Computed values

Task: estimate the r2SCAN result for the neutral point defect Va_Ni (site 1 of 3) in RhNi3Ge4 (space group Pm, No. 6) (supercell of 32 atoms).
Answer: mean outward NN displacement Δr around the defect -0.028 Å and largest displacement of a host atom 0.118 Å

Q: What does rev-vdW-DF2 give for a two-dimensional structure of Ta5Te2 (space group I4/mmm, No. 139) (1-layer) (remark: doubtful: it includes the strain energy of another functional's geometry)?
A: The formation energy per atom is -0.09 eV/atom.